{"compound": "YScCSe(11-20) slab", "space_group": "P6_3mc", "system": "film thickness 3.6 Å", "method": "GGA-PBEsol", "electron affinity [eV]": 2.46}
{"compound": "SrI2", "space_group": "R-3m", "system": "sheet, 2 layers", "method": "DFT-LDA", "VBM depth below vacuum [eV]": 6.81}